Computed values

We ran r²SCAN+rVV10 on a top Al atom (originally bonded to 5 F) carrying 1 CO on α-AlF3(11-20) (1.39 nm² cell) and found that its net Bader charge on the Al atom is 2.64 e, its sum of the Bader charges of the ligands is 0.02 e, its outward atomic displacement of Al is 0.07 Å, its length of the shortest bond between Al and a surface atom is 1.81 Å and its number of surface atoms still bonded to the Al atom is 4.
When a top Al atom (originally bonded to 3 O) carrying 3 Me2amd (the surface has 3 H on its O atoms; Me2amd = N,N'-dimethylacetamidinate) on pristine α-Al2O3(0001) (1.37 nm² cell) is calculated with r²SCAN+rVV10 (remark: a state may be metastable), the net Bader charge on the Al atom is 2.56 e, the sum of the Bader charges of the ligands is -2.51 e, the outward atomic displacement of Al is 1.36 Å, the length of the shortest bond between Al and a surface atom is 1.98 Å and the number of surface atoms still bonded to the Al atom is 3.